Q: What does DFT-HSE06 give for the C_P-C_P associate in cubic InP (F-43m, cubic) (charge-state-specific ground-state geometry)?
A: The relaxation volume in charge state +2 with the Fermi level at the valence band maximum is -3.7 Å3, the relaxation volume ΔV_rel of the +2 charge state, Fermi energy at the conduction band edge is 24.7 Å3, the sensitivity of the defect formation energy to biaxial tensile strain in the (001) plane, charge state +2, electron chemical potential at the VBM is 15 meV/%, the lowest slope of formation energy vs. tensile strain among defect orientations, uniaxial stress along [110], charge +2, Fermi level at the valence band maximum is -6 meV/% and the max. dE_f/dε over orientations (uniaxial stress ∥ [110], tensile ε > 0, q = +2, E_F = E_VBM) is 21 meV/%.

Q: What does DD-r2SCAN give for the Cl_O-V_O associate in rutile GeO2 (in the energetically most favorable arrangement on its migration route) (remark: not checked against measurements)?
A: The relaxation volume in charge state +1 with the Fermi level at the valence band maximum is 6.0 Å3 and the relaxation volume ΔV_rel of the +1 charge state, Fermi energy at the conduction band edge is 14.4 Å3.

Q: What does DFT-r2SCAN give for the Te_As-Zn_Ga associate in cubic GaAs (charge-state-specific ground-state geometry)?
A: The relaxation volume in charge state 0 is 11.1 Å3, the slope of the defect formation energy versus biaxial strain in the (001) plane (tensile positive) for charge state 0 is -57 meV/%, the dE_f/dε for uniaxial stress ∥ [110] (ε > 0 in tension, q = 0, min. over orientations) is -31 meV/% and the rate of change of the formation energy with uniaxial-stress tensile strain along [110], q = 0, highest value over orientations is -26 meV/%.

Q: What does DFT-HSE06 give for B on Si's site next to interstitial C in 4H-SiC (P63mc) (in its lowest form at each charge) (remark: not checked against measurements)?
A: The relaxation volume in charge state 0 is 2.7 Å3, the slope of the defect formation energy versus biaxial strain in the (001) plane (tensile positive) for charge state 0 is -83 meV/%, the dE_f/dε for uniaxial stress ∥ [100] (ε > 0 in tension, q = 0, min. over orientations) is -97 meV/% and the rate of change of the formation energy with uniaxial-stress tensile strain along [100], q = 0, highest value over orientations is 95 meV/%.

Q: What does DD-r2SCAN give for the F_O-Hf_Y associate in cubic Y2O3 (charge-state-specific ground-state geometry) (remark: not checked against measurements)?
A: The relaxation volume in charge state -1 with the Fermi level at the valence band maximum is 2.9 Å3 and the relaxation volume ΔV_rel of the -1 charge state, Fermi energy at the conduction band edge is -1.8 Å3.

Task: estimate the DFT-HSE06 result for Cd on Ga's site next to Mn on Ga's site in wurtzite GaN (P63mc) (in its lowest form at each charge) (remark: not checked against measurements).
Answer: relaxation volume in charge state -1 with the Fermi level at the valence band maximum 9.6 Å3, relaxation volume ΔV_rel of the -1 charge state, Fermi energy at the conduction band edge 3.5 Å3, sensitivity of the defect formation energy to biaxial tensile strain in the (001) plane, charge state -1, electron chemical potential at the VBM -193 meV/%, lowest slope of formation energy vs. tensile strain among defect orientations, uniaxial stress along [100], charge -1, Fermi level at the valence band maximum -82 meV/% and max. dE_f/dε over orientations (uniaxial stress ∥ [100], tensile ε > 0, q = -1, E_F = E_VBM) -57 meV/%

Q: What does DFT-r2SCAN give for the Be_Al-Zn_Al associate in w-AlN (charge-state-specific ground-state geometry) (remark: the spin is unsure; not checked against measurements)?
A: The relaxation volume in charge state 0 is 1.1 Å3, the slope of the defect formation energy versus biaxial strain in the (001) plane (tensile positive) for charge state 0 is -57 meV/%, the dE_f/dε for uniaxial stress ∥ [100] (ε > 0 in tension, q = 0, min. over orientations) is -21 meV/% and the rate of change of the formation energy with uniaxial-stress tensile strain along [100], q = 0, highest value over orientations is -19 meV/%.

Task: estimate the DFT-r2SCAN result for the N_Se-V_Se associate in sphalerite ZnSe (charge-state-specific ground-state geometry) (remark: not checked against measurements).
Answer: relaxation volume in charge state -1 with the Fermi level at the valence band maximum -53.6 Å3, relaxation volume ΔV_rel of the -1 charge state, Fermi energy at the conduction band edge -64.1 Å3, minimum dE_f/dε over defect orientations for biaxial tensile strain in the (001) plane, q = -1, E_F at the VBM 151 meV/%, (dE_f/dε_∥)_max over orientations, (001) biaxial strain, tension positive, q = -1, E_F = E_VBM 195 meV/%, lowest slope of formation energy vs. tensile strain among defect orientations, uniaxial stress along [110], charge -1, Fermi level at the valence band maximum 38 meV/% and max. dE_f/dε over orientations (uniaxial stress ∥ [110], tensile ε > 0, q = -1, E_F = E_VBM) 126 meV/%

Task: estimate the DFT-HSE06 result for the S_Si-Se_Si associate in diamond cubic Si (charge-state-specific ground-state geometry).
Answer: relaxation volume in charge state +1 with the Fermi level at the valence band maximum 4.7 Å3, relaxation volume ΔV_rel of the +1 charge state, Fermi energy at the conduction band edge 1.9 Å3, sensitivity of the defect formation energy to biaxial tensile strain in the (001) plane, charge state +1, electron chemical potential at the VBM -36 meV/%, lowest slope of formation energy vs. tensile strain among defect orientations, uniaxial stress along [110], charge +1, Fermi level at the valence band maximum -59 meV/% and max. dE_f/dε over orientations (uniaxial stress ∥ [110], tensile ε > 0, q = +1, E_F = E_VBM) 25 meV/%

Q: What does DFT-r2SCAN give for the N_O-Ta_Hf associate in monoclinic HfO2 (P2_1/c, monoclinic) (charge-state-specific ground-state geometry) (remark: not checked against measurements)?
A: The relaxation volume in charge state 0 is -1.9 Å3, the slope of the defect formation energy versus biaxial strain in the (001) plane (tensile positive) for charge state 0 is 58 meV/% and the formation energy change per unit tensile strain under [100] uniaxial stress, defect charge 0 is 11 meV/%.

Q: What does DFT-HSE06 give for Ga on Zr's site next to Nb on Zr's site in monoclinic ZrO2 (P21/c) (in its lowest form at each charge) (remark: not checked against measurements)?
A: The relaxation volume in charge state 0 is -6.3 Å3, the slope of the defect formation energy versus biaxial strain in the (001) plane (tensile positive) for charge state 0 is 210 meV/% and the formation energy change per unit tensile strain under [100] uniaxial stress, defect charge 0 is 51 meV/%.

Task: estimate the DFT-r2SCAN result for the F_O-V_Zr associate in zircon-type ZrSiO4 (charge-state-specific ground-state geometry) (remark: not checked against measurements).
Answer: relaxation volume in charge state -1 with the Fermi level at the valence band maximum 4.2 Å3, relaxation volume ΔV_rel of the -1 charge state, Fermi energy at the conduction band edge -0.2 Å3, sensitivity of the defect formation energy to biaxial tensile strain in the (001) plane, charge state -1, electron chemical potential at the VBM -11 meV/%, lowest slope of formation energy vs. tensile strain among defect orientations, uniaxial stress along [100], charge -1, Fermi level at the valence band maximum -66 meV/% and max. dE_f/dε over orientations (uniaxial stress ∥ [100], tensile ε > 0, q = -1, E_F = E_VBM) 55 meV/%

Q: What does DFT-HSE06 give for In_i in zinc blende AlAs (in the energetically most favorable arrangement on its migration route) (remark: a rival form or path lies close; not checked against measurements)?
A: The relaxation volume in charge state +3 with the Fermi level at the valence band maximum is 25.5 Å3 and the relaxation volume ΔV_rel of the +3 charge state, Fermi energy at the conduction band edge is 15.2 Å3.

Q: What does DD-r2SCAN give for the Y_Al-Zr_Al associate in alpha-Al2O3 (charge-state-specific ground-state geometry) (remark: not checked against measurements)?
A: The relaxation volume in charge state +1 with the Fermi level at the valence band maximum is 23.3 Å3, the relaxation volume ΔV_rel of the +1 charge state, Fermi energy at the conduction band edge is 31.4 Å3, the sensitivity of the defect formation energy to biaxial tensile strain in the (001) plane, charge state +1, electron chemical potential at the VBM is -715 meV/% and the slope of defect formation energy vs. tensile strain, uniaxial stress along [100], charge +1, Fermi level at the valence band edge is -252 meV/%.

Q: What does DD-r2SCAN give for the Sn_Ga-Zn_Ga associate in monoclinic Ga2O3 (charge-state-specific ground-state geometry) (remark: not checked against measurements)?
A: The relaxation volume in charge state +1 with the Fermi level at the valence band maximum is 9.7 Å3 and the relaxation volume ΔV_rel of the +1 charge state, Fermi energy at the conduction band edge is 16.9 Å3.

Q: What does DFT-r2SCAN give for Se on As's site next to a vacancy of As in CuAu-I ordered InGaAs2 (P-4m2) (an ordered alloy, in the lowest form on its migration path) (remark: the pair may not be bound; a rival form or path lies close; not checked against measurements)?
A: The relaxation volume in charge state +2 with the Fermi level at the valence band maximum is -2.9 Å3 and the relaxation volume ΔV_rel of the +2 charge state, Fermi energy at the conduction band edge is 27.8 Å3.

Task: estimate the DD-r2SCAN result for Hg_Ge in diamond-cubic Ge (Fd-3m, cubic) (charge-state-specific ground-state geometry).
Answer: relaxation volume in charge state -1 with the Fermi level at the valence band maximum 10.5 Å3, relaxation volume ΔV_rel of the -1 charge state, Fermi energy at the conduction band edge 2.8 Å3, sensitivity of the defect formation energy to biaxial tensile strain in the (001) plane, charge state -1, electron chemical potential at the VBM -63 meV/%, lowest slope of formation energy vs. tensile strain among defect orientations, uniaxial stress along [110], charge -1, Fermi level at the valence band maximum -57 meV/% and max. dE_f/dε over orientations (uniaxial stress ∥ [110], tensile ε > 0, q = -1, E_F = E_VBM) -5 meV/%

Q: What does DFT-HSE06 give for Mg on C's site next to a vacancy of C in C (Fd-3m) (in its lowest form at each charge) (remark: the spin is unsure)?
A: The relaxation volume in charge state 0 is 6.1 Å3, the slope of the defect formation energy versus biaxial strain in the (001) plane (tensile positive) for charge state 0 is -315 meV/%, the dE_f/dε for uniaxial stress ∥ [110] (ε > 0 in tension, q = 0, min. over orientations) is -190 meV/% and the rate of change of the formation energy with uniaxial-stress tensile strain along [110], q = 0, highest value over orientations is -122 meV/%.

Task: estimate the DFT-HSE06 result for Al on Si's site next to a vacancy of O in HfSiO4 (I41/amd) (in its lowest form at each charge) (remark: not checked against measurements).
Answer: relaxation volume in charge state +1 with the Fermi level at the valence band maximum 3.3 Å3, relaxation volume ΔV_rel of the +1 charge state, Fermi energy at the conduction band edge 7.3 Å3, sensitivity of the defect formation energy to biaxial tensile strain in the (001) plane, charge state +1, electron chemical potential at the VBM -48 meV/%, lowest slope of formation energy vs. tensile strain among defect orientations, uniaxial stress along [100], charge +1, Fermi level at the valence band maximum -95 meV/% and max. dE_f/dε over orientations (uniaxial stress ∥ [100], tensile ε > 0, q = +1, E_F = E_VBM) 49 meV/%

Q: What does DFT-r2SCAN give for Mg on Si's site next to Sn on Si's site in alpha-quartz SiO2 (P3221) (in its lowest form at each charge) (remark: not checked against measurements)?
A: The relaxation volume in charge state -1 with the Fermi level at the valence band maximum is 19.0 Å3 and the relaxation volume ΔV_rel of the -1 charge state, Fermi energy at the conduction band edge is 4.1 Å3.